Calculated properties

baddeleyite-type HfO2, pair made of Lu on the Hf site and S on the O site, charge 0, spin 1/2, on the O site with 3 Hf at a mean 2.08 Å, about C1 symmetry, nucleus: O with 3 Hf at 2.06 to 2.23 Å and 1 S at 2.35 Å, 2.35 Å from the atom with the most spin / r2SCAN on HSE06 geometries (remark: this charge is never the stable one) / quadrupole coupling eQVzz/h of ¹⁷O -3.02 MHz / net spin on the atom (in its Voronoi cell) 0.269 electrons
Ge-Ge bond cleavage in Ge(GeH3)2F-GeH3 (a cluster model of germanium) by OH⁻ in aqueous solution, 3 further explicit waters, etchant at 1 mol/L, associative path / LC-ωPBE-D3(BJ)/SMD//B3LYP-D4 (remark: this method missed its lab check) / Gibbs energy of the reactant complex relative to the separated reactants (25 °C) 26.4 kJ/mol / Gibbs energy of the first intermediate relative to the separated reactants (adduct, 25 °C) -7.7 kJ/mol / Gibbs energy of the second intermediate relative to the separated reactants (with the bond broken and a new group on the center, 25 °C) 77.8 kJ/mol / Gibbs energy of the third transition state relative to the separated reactants (H transfer, 25 °C) 93.8 kJ/mol / Gibbs energy of the product complex relative to the separated reactants (25 °C) 12.8 kJ/mol
Ce-doped zinc-blende Zn0.67Mg0.33O (4.17% of cation sites) with 4.17% compensating cation vacancies, stress-free, one quasi-random Zn28Mg16Ce2O48 cell / PBEsol (remark: not checked against measurements) / lattice constant a 4.570 Å
Al-terminated θ-CuAl2(001) precovered with 2.2 acac per nm², with AlI3 adsorbed, 1.83 nm² cell, acac: acetylacetonate / RPBE//rev-vdW-DF2 (remark: the same calculation in rev-vdW-DF2 missed its lab check on clean surfaces; the layer rearranges into a higher form than its reference, and a lower one may exist; the layer has a lower arrangement that the search missed) / adsorption energy (negative if bound) 0.80 eV
N(CH3)2/Ni2Al3(10-11) adlayer system with Al termination, 1.21 nm² cell / optB88-vdW//rev-vdW-DF2 (remark: not checked against measurements) / mean formation energy per adsorbate (5.8 per nm², against CH4(g), NH3(g) and H2(g)) 1.07 eV
amorphous ternary oxide containing indium and zinc in a mole ratio of 5 to 1, O atom (bonded to 4 In; 2.66 Å from the defect) at an O vacancy (charge +2; the missing O was bonded to 4 In; nearest metals In at 2.4 Å, In at 2.4 Å, In at 2.5 Å, In at 2.6 Å and Zn at 3.7 Å) / HSE06 on r2SCAN geometries (remark: such values missed their lab check; a learned potential made the glass) / quadrupole coupling C_Q of ¹⁷O 2.35 MHz
free-standing Hf0.5Zr0.5O2 slab (parent phase: antipolar orthorhombic Pbca, orientation: (001), cation layers: 5), indexed on a 10.0 × 5.2 × 5.1 Å cell, Hf and Zr in alternate planes, bare / LDA on r2SCAN+rVV10 geometries (remark: not checked against measurements; it may have no barrier to the lower form; only metastable) / surface energy (mean of both faces) 2.02 J/m2 / energy relative to the bulk monoclinic (P21/c) phase 689.8 meV per cation / magnitude of the difference between its faces' vacuum levels 0.00 eV
the third transition state in the aqueous cleavage of the W-O bond of WO2(OH)-OWO2OH (a cluster model of WO3) by H2SO4, 3 further explicit waters, etchant at 1 mol/L, its parts already together, a path on which the metal first binds the new group; at this point: W-O breaks / B3LYP-D4/C-PCM / magnitude of the imaginary frequency 52 cm-1
wurtzite BeO (P63mc), Fe on Be's site / HSE06 (remark: a charge may not be stable; this method missed its lab check) / lowest stable charge -3 e
low quartz (SiO2), Pb on the Si site, charge -1, spin 1/2, about C1 symmetry, nucleus: O with 2 Si at 1.59 to 1.60 Å, 4.52 Å from the atom with the most spin / r2SCAN on HSE06 geometries (remark: in a test radical the isotropic part was over 25% off the all-electron value) / isotropic ¹⁷O hyperfine coupling a -10.1 MHz / axial ¹⁷O hyperfine coupling b (A∥ = a + 2b) -1.77 MHz
initially bare tetragonal SrTiO3(001), SrO-ended, after replacing 7.4 O per nm² by 2 Cl each, 1.21 nm² cell / r2SCAN+rVV10 (remark: a rebuilt layer, which a real surface needn't reach) / number of broken back bonds in the cell 23
the reaction (CH3)2NNH2* → N(CH3)2* + NH2* on Mo(110) precovered with 2.3 (EtCp) per nm², 1.75 nm² cell / harmonic transition-state theory on rev-vdW-DF2 (remark: this method missed its lab check on clean surfaces' barriers; any barrier to entering the layer is left out; may be too fast, as any rise to the separated fragments isn't counted) / log10 of the reaction probability per collision from the gas (300 °C, if the layer doesn't block it) -1.2
an isolated pair of neutral Re and Tl atoms, lowest electronic state found, relative to the separate atoms / scalar-relativistic CCSD(T) (remark: not checked against measurements) / interaction energy (0.45 Å apart) 7976.0 eV / interaction energy (1 Å apart) 348.4 eV / interaction energy (1.1 Å apart) 222.8 eV
reaction Hf(cyclo[CCHCHCHCH])CpCl* → Hf(cyclo[CCHCHCHCH])Cl* + (Cp)* on Hf/N-terminated HfN(100) / harmonic transition-state theory on optB88-vdW//rev-vdW-DF2 (remark: the same calculation in rev-vdW-DF2 missed its lab check on barriers) / log10 of the forward rate constant in s⁻¹ (200 °C) 1.2 / log10 of the forward rate constant in s⁻¹ (300 °C) 3.2 / log10 of the forward rate constant in s⁻¹ (400 °C) 4.6 / log10 of the backward rate constant in s⁻¹ (300 °C, per site at unit coverages) 4.0
the gas-phase abstraction ScCp2Cl + CH3 → ScCp2 + CH3Cl / PBE0-D3(BJ)//ωB97X-D3(BJ) (remark: the same calculation in ωB97M-V missed its lab check on transition metals' reaction enthalpies) / reaction enthalpy at 298 K 127.4 kJ/mol
aqueous-phase reaction between HCl and Al(OH)2(PH2)(H2O) forming PH3 and AlCl(OH)2(H2O), undissociated molecules at 1 mol/L in pure water, no explicit solvent / LC-ωPBE-D3(BJ)/SMD//B3LYP-D4 (remark: checked against only a few measurements) / Gibbs energy of reaction at 25 °C -125.2 kJ/mol
CrF3 (bulk) (R-3c), etch reaction CrF3(s) + CH4(g) → CrF2(CH3)(g) + HF(g) / HSE06-D3(BJ)//r2SCAN+rVV10 (remark: only r2SCAN+rVV10 has a lab check's verdict) / overall reaction energy per atom removed 4.75 eV
reaction Ir(cod)(Cp)* + O* → Ir(Cp)* + cyclo[CH(O)CH2CH2CHCHCH2CH2CH]* on Ir(211), cod: 1,5-cyclooctadiene / optB88-vdW//rev-vdW-DF2 (remark: this method puts whole depositions too far uphill; an adsorbate's ring lies on the surface, and has nearly left its metal) / reaction energy (each species adsorbed separately) -0.70 eV
heavily germanium-doped AlAs (F-43m, 1.4×10²¹ dopant atoms/cm³ on 6.25% of the arsenic sites), periodic array of neutral dopants, at the undoped r2SCAN lattice, no spin-orbit coupling / HSE06 on r2SCAN geometries (remark: not checked against measurements) / shift on doping of the lowest level into which the conduction band edge splits 0.046 eV / spectral weight of the lowest level into which the conduction band edge splits 66 % / shift on doping of the second-lowest level into which the conduction band edge splits 0.096 eV / spectral weight of the second-lowest level into which the conduction band edge splits 33 %
Ru(Me-amd)2(CO)2 adsorbed on Ru(10-15) precovered with 17.7 Si per nm², 1.69 nm² cell, Me-amd: N,N'-dimethylacetamidinate / rev-vdW-DF2 (remark: the layer is metastable) / net Bader charge on the adsorbate -0.53 e / work function change on adsorption -0.88 eV / highest harmonic wavenumber of the adsorbate 3069 cm-1
wurtzite AlN (P63mc), Zn on Al's site next to a vacancy of N, net spin 0 μB at charge +2 and 1 μB at charge +1 / DD-r2SCAN (remark: such values missed their lab check) / relaxation energy (charge +2, from the geometry of charge +1) 1.20 eV / Huang Rhys factor (charge +2, from the geometry of charge +1) 33 / effective phonon energy (charge +2, along the +2/+1 configuration coordinate) 32 meV / relaxation energy (charge +1, from the geometry of charge +2) 1.25 eV / Huang Rhys factor (charge +1, from the geometry of charge +2) 32 / effective phonon energy (charge +1, along the +2/+1 configuration coordinate) 34 meV
gaseous Cu(acac)(thf), name: (acetylacetonato)(tetrahydrofuran)copper / r2SCAN-D4//ωB97X-D3(BJ) (remark: not checked against measurements) / adiabatic ionization energy 5.96 eV
OH-terminated amorphous InGaZnO4 (6.9 OH nm⁻²), band of the bend of OH bonded to two Zn (the lower in wavenumber of 2 such; one mode per cell) at the reacting site after the step O-H* + O-ZnEt* → (O)2Zn* + C2H6 (earlier: ZnEt2 binds at O-H and loses Et as C2H6), 1.2 nm² cell / PBEsol (remark: such values missed their lab check in r2SCAN+rVV10; one small patch, and a learned potential made the glass; the product may have lower forms; less sure, as it couples to atoms that were held) / harmonic wavenumber 756 cm-1
second intermediate species formed as H3PO4 splits the silicon–oxygen bond of Si(OH)F2-OSiH3 (a cluster mimicking SiO2) in aqueous solution, 2 further explicit waters, etchant at 1 mol/L, associative path; at this point: adduct / ωB97M-V/SMD//B3LYP-D4 / Si-O Wiberg bond order (bond to the leaving group) 0.41 / intrinsic atomic orbital charge on the central Si 1.99 e / intrinsic atomic orbital charge on the leaving O -0.86 e
short-circuited capacitor of (001)-oriented monoclinic HfO2 (space group P21/c) with (110)-oriented iridium electrodes, 8 cation planes thick, clamped to the polar phase's lattice, twofold axis a along the polar phase's long axis, fcc Ir strained to fit the film, abrupt single-domain model / TASK on r2SCAN+rVV10 geometries (remark: the same calculation in HSE06 missed its lab check) / electron barrier (mean of both interfaces) 2.66 eV / hole barrier (mean of both interfaces) 2.83 eV
beta-Si3N4 (P6_3/m, No. 176), Re on the Si site, charge +1, spin 1, about Cs symmetry, nucleus: Si with 4 N at 1.73 to 1.76 Å, 3.25 Å from the atom with the most spin, mean of 2 alike / PBEsol on HSE06 geometries (remark: the isotropic part lacks core polarization) / isotropic ²⁹Si hyperfine coupling a -18.5 MHz / axial ²⁹Si hyperfine coupling b (A∥ = a + 2b) -1.39 MHz
water-induced Si–O bond scission in aqueous Si(OH)2F-OSi(OH)3 (a molecular model of SiO2), 4 further explicit waters, in pure water, associative path / ωB97M-V/C-PCM//B3LYP-D4 (remark: this method missed its lab check; the change with temperature is unreliable) / log10 of the Eyring rate per bond in s⁻¹ (80 °C, in pure water) 2.5 / log10 of the Eyring rate per bond in s⁻¹ (160 °C, in pure water) 2.1
α-Al2O3 (R-3c, No. 167), pair made of Ga on the Al site and an O vacancy, charge -2, atom: O with 3 Al at 1.82 to 1.90 Å and 1 Ga at 2.15 Å, 1.9 Å from the defect / HSE06 ΔSCF on r2SCAN geometries (remark: such values missed their lab check) / core-level O 1s binding-energy shift (relative to the perfect crystal) -1.42 eV
InP, W on the In site, neutral, 1 unpaired electron, 1e20 defects/cm³ / r2SCAN + T-matrix and Boltzmann transport (remark: this method missed its lab check; leaves out scattering by the defect's spin or reorientation; sensitive to a small gap between the defect's levels) / mean phonon-defect scattering rate (0.5 THz) 0.047 ns⁻¹ / mean phonon-defect scattering rate (1 THz) 0.74 ns⁻¹ / mean phonon-defect scattering rate (1.5 THz) 14 ns⁻¹ / mean phonon-defect scattering rate (2 THz) 62 ns⁻¹ / mean phonon-defect scattering rate (3 THz) 40 ns⁻¹
gaseous WBr3, name: tungsten tribromide / binary-encounter-Bethe (BEB) theory on G0W0 levels//ωB97X-D3(BJ) (remark: not checked against measurements) / total electron-impact ionization cross section at 10 eV 0.350 Å² / total electron-impact ionization cross section at 12 eV 1.20 Å² / total electron-impact ionization cross section at 15 eV 4.49 Å² / total electron-impact ionization cross section at 20 eV 9.25 Å² / total electron-impact ionization cross section at 30 eV 14.7 Å² / total electron-impact ionization cross section at 50 eV 18.1 Å²
amorphous ternary oxide containing gallium and zinc in a mole ratio of 1 to 2, O atom (bonded to 4 Zn; 2.61 Å from the defect) at interstitial H (charge -1; as H on metal; nearest metals Zn at 1.6 Å, Zn at 2.0 Å, Zn at 2.7 Å, Zn at 2.9 Å and Zn at 3.0 Å) / HSE06 on r2SCAN geometries (remark: such values missed their lab check; a learned potential made the glass; usually not the lowest form at this charge; includes a lasting rearrangement of the glass) / quadrupole coupling C_Q of ¹⁷O 1.59 MHz
3.7 O/nm² adsorbed on the initially bare 4H-SiC (11-20) surface, removal of one surface atom as CO2(g), 1.07 nm² cell / r2SCAN+rVV10 (remark: not checked against measurements; a lower structure may exist; a rebuilt layer, which a real surface needn't reach; an upper bound) / removal energy (at the easiest site found, with any ligands taken from the surface) 8.40 eV